AlN, Os replacing Al, charge -1, spin 1, about C3v symmetry, nucleus: N with 4 Al at 1.86 to 1.90 Å, 4.79 Å from the atom with the most spin, mean of 6 alike / r2SCAN on HSE06 geometries (remark: in a test radical the isotropic part was over 25% off the all-electron value) / ¹⁴N isotropic hyperfine coupling constant 1.62 MHz / ¹⁴N anisotropic hyperfine constant b (A∥ = a + 2b) 0.22 MHz
GaN, Li replacing Ga next to O replacing N, charge +1, spin 1, about C1 symmetry, nucleus: N with 3 Ga at 1.95 Å and 1 Li at 2.31 Å, with the most spin, mean of 2 alike / HSE06 / ¹⁴N isotropic hyperfine coupling constant 12.7 MHz / ¹⁴N anisotropic hyperfine constant b (A∥ = a + 2b) 17.4 MHz / ¹⁴N nuclear quadrupole coupling constant 4.37 MHz / asymmetry parameter η 0.03 / ∫(ρ↑ − ρ↓) dV over the atom's Voronoi cell 0.755 electrons / integrated s spin density inside the atomic PAW sphere 0.019 electrons